{"formula": "clean monoclinic HfO₂(-111) surface", "case": "band of the Hf-Cl stretch of Cl bonded to Hf (one mode per cell) at the reacting site before the step HfCl3* → HfCl2* + Cl* (earlier: HfCl4 dissociates at its bond to Cl), 1.3 nm² cell", "xc": "r2SCAN+rVV10", "remark": "such values missed their lab check in r2SCAN+rVV10", "wave number (harmonic) [1/cm]": 398}
{"formula": "GaN", "sg": "P63mc", "case": "Y on Ga's site at the threading screw (c-type) dislocation, Burgers vector [0001], line along [0001], lowest core structure found, one defect per 10.4 Å of line", "xc": "HSE06 on r2SCAN geometries", "remark": "not checked against measurements", "equilibrium charge state q at the dislocation core for EF = E_VBM + Eg/2 [e]": 0.00, "lowest-formation-energy charge state in the bulk crystal, EF at midgap [e]": 0.00, "Fermi level above the bulk VBM at which the defect at the core changes between charge states +1 and 0 [eV]": 1.42, "Fermi level above the bulk VBM at which the defect at the core changes between charge states 0 and -2 [eV]": 2.93}
{"formula": "amorphous oxide of In and Ga in the atomic ratio 2:1", "case": "13 O atoms (those within 4 Å of the defect) at an O vacancy holding one H (charge +1; as H on metal; the missing O was bonded to 1 In and 2 Ga; nearest metals Ga at 1.9 Å, Ga at 2.5 Å, In at 2.6 Å, In at 2.9 Å and Ga at 3.6 Å)", "xc": "r²SCAN", "remark": "not checked against measurements; a learned potential made the glass; without the cell's charged background, about 0.2 eV higher per unit of positive charge", "mean initial-state O 1s core-level shift (CLS) in binding energy vs. the same atoms without the defect [eV]": 0.04}
{"formula": "TiC", "sg": "Fm-3m, #225", "case": "Ir on the C site (Ir_C)", "xc": "r²SCAN", "Ir Bader charge [e]": -1.04, "magnetic moment on the Ir atom [μ_B]": 0, "Ω_rel [Å^3]": 16.5, "d_min(Ir-Ti) [Å]": 2.24, "d_min(Ir-C) [Å]": 2.40}